Task: estimate the ωB97X-D3(BJ) result for gaseous FeCpH(CO)2⁻ (doublet, anion of: dicarbonyl(cyclopentadienyl)hydridoiron).
Answer: shortest center-to-ligand Fe-C distance 1.768 Å, maximum centre-to-ligand Fe–C distance 2.350 Å, Fe–H distance (center to ligand) 1.509 Å, carbon–iron–carbon angle 99 degrees, min ∠(C–Fe–Cp) 126 degrees and widest C-Fe-Cp bond angle 127 degrees

Q: What does ωB97X-D3(BJ) give for gaseous Fe(chd)(CO)2 (name: dicarbonyl(1,3-cyclohexadiene)iron) (remark: a ground state's spin is unsure)?
A: The shortest center-to-ligand Fe-C distance is 1.775 Å, the maximum centre-to-ligand Fe–C distance is 2.078 Å, the carbon–iron–carbon angle is 100 degrees, the smallest C-Fe-chd angle is 121 degrees and the largest C-Fe-chd angle is 122 degrees.

Task: estimate the PBE0-D3(BJ) result for gaseous Fe(EtCp)2.
Answer: shortest Fe-C bond in the coordination sphere of the central atom 2.033 Å, max. Fe-C bond length (central atom to ligand) 2.047 Å, intrinsic atomic orbital charge on the central Fe 0.78 e and QTAIM charge on the central Fe 0.78 e

Q: What does ωB97X-D3(BJ) give for gaseous FeCp(CO)⁻ (triplet, anion of: carbonyl(cyclopentadienyl)iron)?
A: The shortest center-to-ligand Fe-C distance is 1.753 Å, the maximum centre-to-ligand Fe–C distance is 2.378 Å and the C–Fe–Cp bond angle is 149 degrees.

Task: estimate the PBE0-D3(BJ) result for gaseous Fe(chd)(CO)3 (chd: 1,3-cyclohexadiene).
Answer: shortest Fe-C bond in the coordination sphere of the central atom 1.754 Å, max. Fe-C bond length (central atom to ligand) 2.087 Å, intrinsic atomic orbital charge on the central Fe 0.64 e and QTAIM charge on the central Fe 0.75 e

Task: estimate the PBE0-D3(BJ) result for gaseous Fe(vtms)(CO)4 (vtms: vinyltrimethylsilane).
Answer: shortest Fe-C bond in the coordination sphere of the central atom 1.768 Å, max. Fe-C bond length (central atom to ligand) 2.121 Å, intrinsic atomic orbital charge on the central Fe 0.57 e and QTAIM charge on the central Fe 0.74 e

Q: What does PBE0-D3(BJ) give for gaseous FeCpH(CO)2?
A: The shortest Fe-C bond in the coordination sphere of the central atom is 1.738 Å, the max. Fe-C bond length (central atom to ligand) is 2.091 Å, the R(Fe-H), central atom-ligand is 1.479 Å, the intrinsic atomic orbital charge on the central Fe is 0.61 e and the QTAIM charge on the central Fe is 0.73 e.

Q: What does ωB97X-D3(BJ) give for gaseous Fe(C4H6)(CO)3⁻ (doublet, rearranged, anion of: (butadiene)tricarbonyliron)?
A: The minimum internuclear distance r_min(Fe–C) is 1.771 Å.

Q: What does ωB97X-D3(BJ) give for gaseous FeCpCl(CO)2 (name: dicarbonylchloro(cyclopentadienyl)iron)?
A: The shortest center-to-ligand Fe-C distance is 1.803 Å, the maximum centre-to-ligand Fe–C distance is 2.113 Å, the Fe–Cl interatomic distance is 2.265 Å, the carbon–iron–carbon angle is 96 degrees, the θ(C–Fe–Cl) is 87 degrees and the C–Fe–Cp bond angle is 126 degrees.

Q: What does ωB97X-D3(BJ) give for gaseous Fe(C2H4)(CO)3⁺ (quartet, cation of: tricarbonyl(ethylene)iron) (remark: a ground state's spin is unsure)?
A: The shortest center-to-ligand Fe-C distance is 2.019 Å, the maximum centre-to-ligand Fe–C distance is 2.296 Å, the min ∠C-Fe-C is 108 degrees, the max. bond angle C-Fe-C is 109 degrees, the smallest C-Fe-C2H4 angle is 109 degrees and the largest C-Fe-C2H4 angle is 113 degrees.

Q: What does ωB97X-D3(BJ) give for gaseous FeCp (name: (cyclopentadienyl)iron) (remark: a ground state's spin is unsure)?
A: The shortest center-to-ligand Fe-C distance is 2.269 Å and the maximum centre-to-ligand Fe–C distance is 2.337 Å.

Q: What does ωB97X-D3(BJ) give for gaseous Fe(CO)4⁻ (doublet, anion of: tetracarbonyliron)?
A: The shortest center-to-ligand Fe-C distance is 1.769 Å, the maximum centre-to-ligand Fe–C distance is 1.781 Å, the min ∠C-Fe-C is 98 degrees and the max. bond angle C-Fe-C is 118 degrees.

Q: What does ωB97X-D3(BJ) give for gaseous Fe(C2H4)(CO)4⁺ (doublet, cation of: tetracarbonyl(ethylene)iron)?
A: The shortest center-to-ligand Fe-C distance is 1.881 Å, the maximum centre-to-ligand Fe–C distance is 2.333 Å, the min ∠C-Fe-C is 90 degrees, the max. bond angle C-Fe-C is 174 degrees, the smallest C-Fe-C2H4 angle is 89 degrees and the largest C-Fe-C2H4 angle is 158 degrees.

Q: What does ωB97X-D3(BJ) give for gaseous Fe(allyl)2⁻ (quartet, anion of: bis(allyl)iron) (remark: a ground state's spin is unsure)?
A: The shortest center-to-ligand Fe-C distance is 2.014 Å, the maximum centre-to-ligand Fe–C distance is 2.207 Å and the allyl-Fe-allyl angle is 168 degrees.